{"formula": "Sc4As2O", "sg": "I4/mmm", "case": "(110) face", "xc": "r²SCAN+rVV10", "workfunction [eV]": 2.53}
{"formula": "Cu15Al4Ge", "sg": "P4/mmm", "case": "(113) surface", "xc": "r²SCAN", "workfunction [eV]": 4.67}
{"formula": "Sc5Si3", "sg": "P63/mcm", "case": "(0001) face", "xc": "GGA-PBEsol", "workfunction [eV]": 2.78}
{"formula": "HfCu2", "sg": "I4/mmm", "case": "(112) face", "xc": "r²SCAN", "workfunction [eV]": 3.51}
{"formula": "WIr2", "sg": "Cmcm", "case": "(130) face", "xc": "r²SCAN", "workfunction [eV]": 4.97}
{"formula": "YPt2Si", "sg": "Pnma", "case": "(201) face", "xc": "r²SCAN", "workfunction [eV]": 4.07}
{"formula": "HfTe3", "sg": "P21/m", "case": "(001) face", "xc": "LDA", "workfunction [eV]": 5.03}
{"formula": "CeRhZn2", "sg": "Cmcm", "case": "(113) surface", "xc": "r²SCAN", "workfunction [eV]": 3.55}
{"formula": "GeNbSe", "sg": "P4/nmm", "case": "(001) surface", "xc": "r²SCAN", "workfunction [eV]": 4.63}
{"formula": "BaSrAuSi3", "sg": "Fmmm", "case": "(111) face", "xc": "r²SCAN", "workfunction [eV]": 2.95}
{"formula": "ZrTi2", "sg": "P6/mmm", "case": "(10-11) face", "xc": "r²SCAN+rVV10", "workfunction [eV]": 4.03}
{"formula": "Er2Zr3Sn4", "sg": "P63/mcm", "case": "(10-12) face", "xc": "r²SCAN", "workfunction [eV]": 3.54}
{"formula": "CuBi", "sg": "Pmma", "case": "(001) face", "xc": "r²SCAN+rVV10", "workfunction [eV]": 3.93}
{"formula": "ScFe4Si2", "sg": "Pnnm", "case": "(211) face", "xc": "r²SCAN", "workfunction [eV]": 4.27}
{"formula": "Hf3Sn", "sg": "Cmcm", "case": "(010) face", "xc": "r²SCAN+rVV10", "workfunction [eV]": 3.95}
{"formula": "BaRhAs2", "sg": "Cmcm", "case": "(150) face", "xc": "r²SCAN+rVV10", "workfunction [eV]": 3.56}
{"formula": "Ti6O", "sg": "P-31m", "case": "(11-21) face", "xc": "r²SCAN", "workfunction [eV]": 4.01}
{"formula": "Ti3Si2", "sg": "P4/mbm", "case": "(111) face", "xc": "r²SCAN", "workfunction [eV]": 4.24}
{"formula": "Fe2Pt5", "sg": "C2/c", "case": "(010) face", "xc": "r²SCAN", "workfunction [eV]": 5.18}
{"formula": "Pd2Pt", "sg": "P-3m1", "case": "(01-12) face", "xc": "r²SCAN", "workfunction [eV]": 5.09}
{"formula": "TiTc2Sb", "sg": "Fm-3m", "case": "(110) face", "xc": "GGA-PBEsol", "workfunction [eV]": 4.35}
{"formula": "TlBi2O6", "sg": "P42/mnm", "case": "(110) face", "xc": "r²SCAN", "workfunction [eV]": 6.50}
{"formula": "HfVW", "sg": "Imma", "case": "(031) surface", "xc": "r²SCAN", "workfunction [eV]": 3.63}
{"formula": "BaMg10Al2", "sg": "Fmmm", "case": "(001) surface", "xc": "r²SCAN", "workfunction [eV]": 3.80}
{"formula": "LaInO", "sg": "P4/nmm", "case": "(102) surface", "xc": "r²SCAN", "workfunction [eV]": 2.79}
{"formula": "SrGa2", "sg": "P6/mmm", "case": "(11-22) surface", "xc": "r²SCAN", "workfunction [eV]": 3.41}
{"formula": "Gd3SnO", "sg": "Pm-3m", "case": "(310) face", "xc": "r²SCAN+rVV10", "workfunction [eV]": 3.18}
{"formula": "CaAg2Ga", "sg": "Pnma", "case": "(211) surface", "xc": "r²SCAN", "workfunction [eV]": 3.72}
{"formula": "Sn3S4", "sg": "R-3m", "case": "(0001) face", "xc": "r²SCAN+rVV10", "workfunction [eV]": 5.49}
{"formula": "Ta3Rh", "sg": "Pm-3n", "case": "(221) surface", "xc": "r²SCAN", "workfunction [eV]": 3.98}
{"formula": "ScIn2Te4", "sg": "R-3m", "case": "(0001) surface", "xc": "rev-vdW-DF2", "workfunction [eV]": 4.20}
{"formula": "Ba12PtAu6", "sg": "R-3", "case": "(10-11) face", "xc": "r²SCAN", "workfunction [eV]": 2.31}